DFT results

KAgNiF6 [F-43m]
functional: r²SCAN
E_form: -2.02 eV/atom